WMn2Si (P4/mmm), neutral Si vacancy defect (VSi), 32 atoms/cell by OFR2 (remark: doubtful: the moment doesn't fit the electron count, so bands are partly filled on this k-mesh) -> M_tot per cell 5.037 μ_B, largest local spin magnetic moment μ_spin 0.689 μ_B
Y3ScIn4 (P4/mmm), (110) surface, 12.9 Å film by DFT-PBEsol -> electronic DOS in a window of about ±0.2 eV centered on the Fermi energy 0.786 states/eV per atom